We ran r²SCAN on an O atom (bonded to 3 In; 2.80 Å from the defect) at interstitial H (charge -1; as H on metal; nearest metals In at 1.8 Å, In at 2.1 Å, In at 2.8 Å, In at 2.9 Å and In at 3.5 Å) in amorphous In-Ga oxide (In:Ga = 3:1) (remark: such values missed their lab check; a learned potential made the glass; usually not the lowest form at this charge) and found that its ¹⁷O QCC (C_Q) is 5.36 MHz and its asymmetry parameter η of the electric field gradient tensor is 0.51.

We ran HSE06 on r²SCAN geometries on an O atom (bonded to 1 Ga and 3 Zn; 3.31 Å from the defect) at an O vacancy with one H 2.8 Å away (charge -1; as H on metal; the missing O was bonded to 2 Ga and 1 Zn; the metals nearest to the vacant site are Ga at 1.5 Å, Zn at 1.9 Å, Ga at 2.1 Å, Zn at 3.3 Å and Ga at 3.4 Å) in a-GaZnO (Ga:Zn = 1:1) (remark: such values missed their lab check; a learned potential made the glass; metals trap two of the electrons) and found that its ¹⁷O QCC (C_Q) is -3.42 MHz.

We ran LAK on r²SCAN geometries on an O atom (bonded to 1 In and 3 Zn; to 4 Zn without the defect; 2.11 Å from the defect) at an O vacancy (charge +2; the missing O was bonded to 1 In and 3 Zn; nearest metals Zn at 1.6 Å, Zn at 2.2 Å, Zn at 2.2 Å, In at 3.2 Å and In at 3.3 Å) in a-InZnO (In:Zn = 1:2) (remark: such values missed their lab check; a learned potential made the glass; includes a lasting rearrangement of the glass) and found that its ¹⁷O QCC (C_Q) is 1.92 MHz.

When an O atom (bonded to 2 In and 1 Ga at 1.87 to 2.11 Å) in amorphous In-Ga oxide (In:Ga = 2:1) (defect-free, quenched sample 6) is calculated with LAK on r²SCAN geometries (remark: such values missed their lab check; a learned potential made the glass), the ¹⁷O QCC (C_Q) is 4.24 MHz.

When an O atom (bonded to 3 Ga; 2.75 Å from the defect) at an O vacancy holding two H (charge +2; as one H on metal and a hydroxyl; the missing O was bonded to 3 Ga; nearest metals Ga at 1.6 Å, Ga at 2.6 Å, Ga at 3.0 Å, Ga at 3.3 Å and Ga at 3.3 Å) in a-GaZnO (Ga:Zn = 5:1) is calculated with r²SCAN (remark: such values missed their lab check; a learned potential made the glass), the ¹⁷O QCC (C_Q) is 6.23 MHz and the asymmetry parameter η of the electric field gradient tensor is 0.26.

We ran r²SCAN on an O atom (bonded to 2 In and 2 Zn; 3.61 Å from the defect) at an O vacancy (charge 0; the missing O was bonded to 3 In; nearest metals In at 1.7 Å, In at 2.3 Å, In at 2.5 Å, In at 3.0 Å and In at 3.2 Å) in amorphous In-Zn oxide (In:Zn = 2:1) (remark: such values missed their lab check; a learned potential made the glass; the structure isn't a minimum in HSE06; the sign means little, as η is near 1) and found that its ¹⁷O QCC (C_Q) is 1.65 MHz and its asymmetry parameter η of the electric field gradient tensor is 0.96.

We ran HSE06 on r²SCAN geometries on an O atom (bonded to 1 In, 1 Ga and 1 Zn; 3.91 Å from the defect) at interstitial H (charge +1; as a hydroxyl; nearest metals Zn at 2.5 Å, In at 2.6 Å, In at 2.6 Å, In at 3.3 Å and Zn at 3.4 Å) in amorphous indium gallium zinc oxide with an atomic ratio of In:Ga:Zn = 4:1:1 (remark: such values missed their lab check; a learned potential made the glass) and found that its ¹⁷O QCC (C_Q) is 4.79 MHz.

When an O atom (bonded to 2 In, 1 Ga and 1 Zn; 2.89 Å from the defect) at an O vacancy (charge +2; the missing O was bonded to 3 In and 1 Zn; nearest metals In at 2.3 Å, In at 2.3 Å, Zn at 2.5 Å, In at 2.5 Å and Ga at 3.4 Å) in amorphous indium gallium zinc oxide with an atomic ratio of In:Ga:Zn = 3:2:1 is calculated with r²SCAN (remark: such values missed their lab check; a learned potential made the glass; includes a lasting rearrangement of the glass), the ¹⁷O QCC (C_Q) is 2.97 MHz and the asymmetry parameter η of the electric field gradient tensor is 0.79.

We ran HSE06 on r²SCAN geometries on an O atom (of a hydroxyl; neighbours Zn at 1.90 Å (which has 4 O), Zn at 2.06 Å (4 O), In at 2.32 Å (6 O); H at 1.008 Å; 1.01 Å from the defect) at interstitial H (charge +1; as a hydroxyl; nearest metals Zn at 2.4 Å, Zn at 2.6 Å, Zn at 2.8 Å, Ga at 2.9 Å and In at 3.0 Å) in amorphous In-Ga-Zn oxide (In:Ga:Zn = 1:1:2) (remark: such values missed their lab check; a learned potential made the glass; includes a lasting rearrangement of the glass) and found that its ¹⁷O QCC (C_Q) is -3.93 MHz and its asymmetry parameter η of the electric field gradient tensor is 0.20.

When an O atom (bonded to 1 In, 2 Ga and 1 Zn; 2.90 Å from the defect) at two interstitial H from a split H2 (charge 0; as one H on metal and a hydroxyl; the metals nearest to either H are Zn at 1.6 Å, Ga at 2.4 Å, Zn at 2.5 Å, Ga at 2.6 Å and Zn at 2.7 Å) in reduced-density amorphous InGaZnO4 (ρ = 5.53 g cm⁻³) is calculated with LAK on r²SCAN geometries (remark: such values missed their lab check; a learned potential made the glass), the ¹⁷O QCC (C_Q) is -2.43 MHz.

We ran r²SCAN on an O atom (bonded to 1 In, 1 Ga and 1 Zn; 3.33 Å from the defect) at an O vacancy holding one H (charge -1; as H on metal; the missing O was bonded to 1 In, 1 Ga and 1 Zn; nearest metals Zn at 2.2 Å, Ga at 2.2 Å, In at 2.5 Å, Ga at 2.8 Å and Zn at 3.1 Å) in amorphous indium gallium zinc oxide with an atomic ratio of In:Ga:Zn = 1:4:1 (remark: such values missed their lab check; a learned potential made the glass; it may ionize in a larger cell; metals trap two of the electrons, and in HSE06 such forms are almost never as stable as charge +1) and found that its ¹⁷O QCC (C_Q) is 4.03 MHz and its asymmetry parameter η of the electric field gradient tensor is 0.45.

We ran LAK on r²SCAN geometries on an O atom (bonded to 4 In; 3.94 Å from the defect) at interstitial H (charge -1; as a hydroxyl; nearest metals Zn at 2.4 Å, In at 2.6 Å, In at 2.6 Å, In at 2.7 Å and In at 2.9 Å) in amorphous In-Zn oxide (In:Zn = 5:1) (remark: such values missed their lab check; a learned potential made the glass; metals trap two of the electrons, and in HSE06 such forms are almost never as stable as charge +1; includes a lasting rearrangement of the glass) and found that its ¹⁷O QCC (C_Q) is 1.90 MHz.